DFT results

According to DD-RSH-CAM, Nb on Al's site in ScAl7N8 [Cm] (an ordered alloy, on the 2a site with 4 N neighbours at a mean 1.91 Å) has a maximum stable charge state of 2 e.
At the HSE06 level, a gold interstitial (Au_i) in α-quartz GeO2 (remark: a lower state may be missing; the carriers may be the host's own; a charge may not be stable; this method missed its lab check) shows a maximum stable charge state of 3 e.